DFT results

compound, system, functional, remark, highest occupied level of the slab's upper half (relative to vacuum) [eV], lowest unoccupied level of the slab's upper half (relative to vacuum) [eV]
asymmetric-dimer Si0.5Ge0.5(100)-p(2×2) dosed from the pristine state to 1.6 adsorbed Cl per nm², "periodic surface cell, 1.23 nm² in area", r²SCAN+rVV10, one random arrangement of the alloy; this method missed its lab check on level shifts, -5.54, -4.93
"surface-fluorinated rutile-type GeO2(110) with initial F densities of 5.6 nm⁻² (terminal) and 5.6 nm⁻² (bridging), after HF adsorption to 0.9 nm⁻²", "periodic surface cell, 1.07 nm² in area", r²SCAN+rVV10, sensitive to the slab's thickness, -9.94, -7.15
"initially unpassivated, dimerized silicon (100) in the buckled p(2×2) structure, after adsorbing 6.8 sulfur atoms per nm²", "periodic surface cell, 1.18 nm² in area", r²SCAN+rVV10, "a rebuilt layer, which a real surface needn't reach; this method missed its lab check on level shifts", -5.96, -4.77